Calculated properties

When Ag3LaMg9 in C2/m is calculated with r2SCAN, the atomic volume is 21.8 Å^3/atom.
When Mn2Co2IrPtGa2 in P-4m2 is calculated with r2SCAN, the atomic volume is 13.1 Å^3/atom.
When Li4Pu3S8 in R-3m is calculated with r2SCAN, the atomic volume is 23.0 Å^3/atom.
We ran r2SCAN on Ir4Sc3Ti in P4/mmm and found that its atomic volume is 16.2 Å^3/atom.
When ordered Sr0.5Ca0.5Te2 in P4/nbm is calculated with r2SCAN+rVV10, the atomic volume is 32.6 Å^3/atom.
When Nb2PdTi3 in P4/mmm is calculated with r2SCAN, the atomic volume is 16.8 Å^3/atom.
We ran r2SCAN on Ga2P2Ti5 in Cmce and found that its atomic volume is 15.4 Å^3/atom.
We ran r2SCAN on Pt2YZn2 in I4/mmm and found that its atomic volume is 18.1 Å^3/atom.